DFT results

Task: estimate the GGA-PBEsol result for CaMgTl2BrCl5 in P1 (at 2 GPa).
Answer: largest Ca–ligand distance in the first coordination shell 2.813 Å and volumetric strain -5.341 %

Task: estimate the r²SCAN result for monoclinic Cs2BaCaZnSe4 in No. 8 (biaxial ε∥ = +2%, (010) plane).
Answer: largest Ca–ligand distance in the first coordination shell 2.800 Å and strain along the (010) plane normal -1.130 %

Task: estimate the r²SCAN result for monoclinic SrCaGe2Se4 in No. 10 (biaxial ε∥ = -2.4%, (001) plane).
Answer: largest Ca–ligand distance in the first coordination shell 2.968 Å and strain along the (001) plane normal 2.006 %

Task: estimate the r²SCAN result for monoclinic CaMo2O5 in No. 11 (biaxial ε∥ = +3%, (100) plane).
Answer: largest Ca–ligand distance in the first coordination shell 2.461 Å and strain along the (100) plane normal -3.251 %

Task: estimate the r²SCAN result for orthorhombic CaO3 in No. 41 (biaxial ε∥ = +0.5%, (001) plane).
Answer: largest Ca–ligand distance in the first coordination shell 3.061 Å and strain along the (001) plane normal -0.503 %

Q: What does r²SCAN give for Ca2RhNiZn in Imm2 (at 3 GPa)?
A: The largest Ca–ligand distance in the first coordination shell is 3.473 Å and the volumetric strain is -3.739 %.

Q: What does r²SCAN give for Ba2Ca2Au4As3P in Cm (at 2 GPa)?
A: The largest Ca–ligand distance in the first coordination shell is 3.240 Å and the volumetric strain is -3.067 %.

Q: What does HSE give for monoclinic Ca2MoO5 in No. 5 (6 GPa)?
A: The largest Ca–ligand distance in the first coordination shell is 2.560 Å and the volumetric strain is -6.650 %.